Calculated properties

r2SCAN-L run on La5P4S (space group I4/mmm) (remark: doubtful: it includes the strain energy of another functional's geometry) finished: heat of formation = -1.93 eV/atom
r2SCAN+rVV10 run on Sn2MoHfSe8 (space group C2/m) (remark: not the ground state) finished: heat of formation = -0.67 eV/atom
vdW-DF3-opt2 run on ZrIr (space group Cmcm) (remark: doubtful: it includes the strain energy of another functional's geometry) finished: heat of formation = -0.90 eV/atom
DFT-LDA run on Hg3PbSe4 (space group I-42m) (remark: doubtful: it includes the strain energy of another functional's geometry) finished: heat of formation = -0.16 eV/atom
r2SCAN meta-GGA run on CoIr3Si2 (space group Pmc21) (remark: doubtful: it includes the strain energy of another functional's geometry) finished: heat of formation = -0.46 eV/atom
DFT (PBEsol) run on Zn2Cd3Se5 (space group Cm) finished: heat of formation = -0.60 eV/atom
AM05 run on K2LiSb (space group Cmcm) (remark: doubtful: it includes the strain energy of another functional's geometry) finished: heat of formation = -0.44 eV/atom
rVV10 run on SnGa8 (space group I4/mmm) (remark: doubtful: it includes the strain energy of another functional's geometry) finished: heat of formation = 0.06 eV/atom
r2SCAN meta-GGA run on SrCa3Zn (space group Cm) finished: heat of formation = -0.08 eV/atom
r2SCAN+D3(BJ) run on Sn2TaS6 (space group C2/m), 2D form, 1 monolayer finished: heat of formation = -0.70 eV/atom
HSE06 hybrid DFT run on Cu2WTi3 (space group P4/mmm) finished: heat of formation = 0.03 eV/atom
HSE06 hybrid DFT run on Cr2LiIO6 (space group R3) (remark: doubtful: it includes the strain energy of another functional's geometry) finished: heat of formation = -1.51 eV/atom
DFT (PBEsol) run on GaNi4Fe2Mn (space group Amm2) finished: heat of formation = -0.08 eV/atom
r2SCAN+rVV10 run on Ni4IrLa2Sb3 (space group P-4m2) finished: heat of formation = -0.61 eV/atom
DFT-LDA run on Ag4Cu4Rh (space group I4/mmm) (remark: doubtful: it includes the strain energy of another functional's geometry) finished: heat of formation = 0.17 eV/atom
r2SCAN meta-GGA run on PtCuCaGe2 (space group I-4m2) finished: heat of formation = -0.60 eV/atom
PET-OMat-S+D3(BJ) (machine-learned potential) run on Ga3Ir3TiHf2Ca3 (space group Imm2) finished: heat of formation = -0.48 eV/atom
r2SCAN meta-GGA run on Cd2SiO4 (space group Fddd) finished: heat of formation = -2.07 eV/atom
HSE06 hybrid DFT run on ZnMn2O6 (space group P-31m) (remark: doubtful: it includes the strain energy of another functional's geometry) finished: heat of formation = -1.12 eV/atom
mBEEF run on Fe3V2Ta (space group P4/mmm) (remark: doubtful: it includes the strain energy of another functional's geometry) finished: heat of formation = -0.09 eV/atom
r2SCAN+SOC run on NbTiSb (space group P4/nmm) finished: heat of formation = -0.36 eV/atom
r2SCAN+D3(BJ) run on SnNi2Te2 (space group P63/mmc) finished: heat of formation = -0.29 eV/atom
DFT (PBEsol) run on MgCu3S2Te2 (space group C2) finished: heat of formation = -0.32 eV/atom
r2SCAN+D3(BJ) run on Hf3TaS2Te5Se (space group Pm) finished: heat of formation = -1.09 eV/atom
r2SCAN meta-GGA run on Ga2Ag3 (space group R-3) finished: heat of formation = 0.07 eV/atom
LAK run on Re2SSe2Te (space group P-1) (remark: doubtful: it includes the strain energy of another functional's geometry) finished: heat of formation = -0.35 eV/atom
WC run on Hg3BeS4 (space group P-43m) (remark: doubtful: it includes the strain energy of another functional's geometry) finished: heat of formation = -0.39 eV/atom
HSE06+D3(BJ) run on nickel selenide (NiSe) (space group R-3m) (remark: doubtful: it includes the strain energy of another functional's geometry) finished: heat of formation = -0.20 eV/atom; vs measured: NiSe (phase not stated): formation enthalpy = -74.893 kJ/mol
DFT (PBEsol) run on AlGa2Sb3 (space group P63mc) finished: heat of formation = -0.11 eV/atom
PET-OMat-S (machine-learned potential) run on Nb9Ta2 (space group C2/m) finished: heat of formation = 0.00 eV/atom
HSE06 hybrid DFT run on alpha-diniobium carbide (space group Pnma) finished: heat of formation = -0.69 eV/atom; vs measured: Nb2C (α, orthorhombic): formation enthalpy = -0.6436 eV/atom
r2SCAN meta-GGA run on HgZnMg2Si4As8 (space group Pm) finished: heat of formation = -0.19 eV/atom